| compound | symmetry | theory | total magnetic moment per atom [μ_B/atom] |
|---|---|---|---|
| CaV2O4 | P21/c | r2SCAN+U | 0.00 |